LaIrGa5 (P4/mmm) by HSE03 -> elastic tensor component C33 171.1 GPa, elastic tensor component C44 55.33 GPa, VRH Poisson's ratio 0.238, speed of sound (longitudinal, polycrystalline) 4.517 km s⁻¹, polycrystalline transverse sound velocity 2.650 km s⁻¹, θD^el 324.5 K
WIr2 (Cmcm) by LDA -> DOS within ~0.2 eV of EF 0.582 states/eV per atom
KClF2 (R-3m) by r²SCAN+D4 -> calculated lowest direct band-gap energy E_dir 3.879 eV
Cs2K2Mg4SbAs3 (I4mm), biaxially strained by +0.75% in the (001) plane by PET-OMAD-S (machine-learned potential) -> lowest q = 0 optical phonon frequency ν_opt (minus sign if imaginary) 51.09 cm-1